Simulation summary

We ran r2SCAN with HSE06 band edges on boron replacing carbon (B_C) in 15R-carborundum (Wyckoff site 3a, (x, y, z) = (0, 0, 0.05), atomic chemical potentials minimizing the defect formation energy) (remark: further charges may be stable) and found that its formation energy for EF in the middle of the band gap is 1.47 eV. We ran r2SCAN meta-GGA on the (101̄0) Co₃Si surface [P6₃/mmc] (top layer CoSi, then 2 Co) and found that its work function is 4.7 eV. We ran HSE06 hybrid DFT on Mg on Si's site next to Mg on Si's site in alpha-quartz SiO2 [P3221] (remark: Mg_Si–Mg_Si can rearrange into a lower defect; the host may rearrange around Mg_Si(0)) and found that its pairing energy for neutral pair from neutral constituents (positive if bound) is 4.12 eV. When Zr on Hf's site next to interstitial O in monoclinic HfO2 [P21/c] is calculated with HSE06 hybrid DFT, the (2+/0) level relative to the valence band maximum is 0.89 eV, the (2+/0) level's depth below the conduction band minimum is 4.79 eV, the (0/2−) level relative to the valence band maximum is 2.47 eV and the (0/2−) level's depth below the conduction band minimum is 3.21 eV. We ran HSE06 hybrid DFT on the (102̄) HfTi₃O₈ surface [P1̄] (top layer HfTiO₆, then 2 Ti, from the bulk band edges) and found that its CBM depth below vacuum is 3.5 eV. When the (100) CsBC₃BrF₉ surface [P2₁3] (top layer F, then 2 F, F and CF, from the bulk band edges) is calculated with r2SCAN meta-GGA, the CBM depth below vacuum is 1.1 eV. When a configurationally random alloy of BSb₀.₀₃₆N₀.₉₆₄ [P2₁/m] is calculated with r2SCAN+rVV10 (remark: The cell didn't keep the structure that is given, since its atoms moved up to 2.7 Å from their sites and it was strained by 63%, so its values are those of a distorted form), the average volume per atom is 10 Å³ per atom. We ran r2SCAN with HSE06 band edges on magnesium replacing praseodymium (Mg_Pr) in Pr₄Ga₂O₉ [P2₁/c] (Wyckoff 4e, fractional coordinates (0.17, 0.62, 0.57), defect formation energy minimized over allowed chemical potentials) and found that its formation energy for EF in the middle of the band gap is 1.39 eV.